Simulation summary

| crystal | space group | system | method | remark | result |
|---|---|---|---|---|---|
| baddeleyite-type HfO₂ | - | Ru_Hf, overall spin moment 1 μB when the defect charge is -3, 0 μB when it is -4, metastable arrangement when it is -3 | HSE06 + one-dimensional multiphonon theory | one charge is never the lowest (negative U); a lower electronic state was found; the carrier changes its orbital on the way; one vibration describes it poorly; the repulsion is overstated; such values missed their lab check badly, and real capture can be far faster | σ_n (direct multiphonon, 300 K, q = -3) 4.9e-24 cm²; σ_n (direct multiphonon, 450 K, q = -3) 3.5e-22 cm²; electron trapping coefficient at 300 K via direct multiphonon emission, trap charge state -3 prior to capture 4.6e-17 cm³/s; E_a of the electron capture cross section around 300 K, defect initially in charge state -3 0.31 eV |
| beta-Si₃N₄ | - | V_Si–V_N pair, 3-fold Si-coordinated N site, mean distance 1.73 Å, total magnetic moment 1 μB for q = -2 and 0 μB for q = -3 | r2SCAN + one-dimensional multiphonon theory with HSE06 coupling | one charge is never the lowest (negative U); from an extrapolated curve; other routes probably dominate; such values missed their lab check badly, and real capture can be far faster | direct non-radiative multiphonon capture cross-section for holes at 300 K, defect initially in charge state -3 3.4e-19 cm² |
| InGaZnO4 | P2/m | vacancy of Ga next to a vacancy of O, with its cations ordered, on the O site with 2 Ga + 2 Zn neighbours at a mean 1.99 Å, net spin 1 μB at charge 0 and 0 μB at charge -1 | HISS + one-dimensional multiphonon theory with HSE06 coupling | such values missed their lab check badly, and real capture can be far faster | σ_n (direct multiphonon, 300 K, q = 0) 9.4e-19 cm² |
| monoclinic ZrO₂ | - | V_Zr, overall spin moment 1 μB when the defect charge is -1, 0 μB when it is -2, metastable arrangement when it is -1 | HISS + one-dimensional multiphonon theory with HSE06 coupling | one charge is never the lowest (negative U); depends on where the coupling is taken; such values missed their lab check badly, and real capture can be far faster | σ_n (direct multiphonon, 300 K, q = -1) 2.2e-23 cm² |
| Si | - | Hᵢ–Pd_Si pair, total spin moment of 1 μB in the 0 charge state and 0 μB in the -1 charge state | DD-r2SCAN + one-dimensional multiphonon theory with HSE06 coupling | the spin is unsure; one vibration describes it poorly; such values missed their lab check badly, and real capture can be far faster | σ_n (direct multiphonon, 300 K, q = 0) 2.1e-17 cm² |
| gallium nitride (GaN) | - | Si_N, overall spin moment 1 μB when the defect charge is +4, 0 μB when it is +3, metastable arrangement when it is +4 | HSE06 + one-dimensional multiphonon theory | it has rearranged away from the named sites; one charge is never the lowest (negative U); the same atoms are lower as another defect; an unsure charge correction; the repulsion is overstated; such values missed their lab check badly, and real capture can be far faster | direct non-radiative multiphonon capture cross-section for holes at 300 K, defect initially in charge state +3 8.8e-21 cm²; direct non-radiative multiphonon capture cross-section for holes at 150 K, defect initially in charge state +3 1.8e-22 cm²; direct non-radiative multiphonon capture cross-section for holes at 450 K, defect initially in charge state +3 5.1e-20 cm²; hole capture coefficient C_p at 300 K by direct multiphonon capture, initial charge state +3 8.9e-14 cm³/s; E_a(σ_p) near 300 K, q = +3 before capture 0.12 eV |
| 4H-SiC | P63mc | vacancy of Si, on the hexagonal site of Si, net spin 2 μB at charge 0 and 3 μB at charge -1, in a metastable form at charge 0 | HISS + one-dimensional multiphonon theory with HSE06 coupling | may be a broken-symmetry spin state; other routes probably dominate; such values missed their lab check badly, and real capture can be far faster | direct non-radiative multiphonon capture cross-section for holes at 300 K, defect initially in charge state -1 1.3e-22 cm² |
| quartz (SiO₂) | P3₂21 | C_O, total spin moment of 1 μB in the -1 charge state and 0 μB in the -2 charge state | DD-r2SCAN + one-dimensional multiphonon theory with HSE06 coupling | one vibration describes it poorly; other routes probably dominate; the repulsion is overstated; such values missed their lab check badly, and real capture can be far faster | σ_n (direct multiphonon, 300 K, q = -1) 9.1e-23 cm² |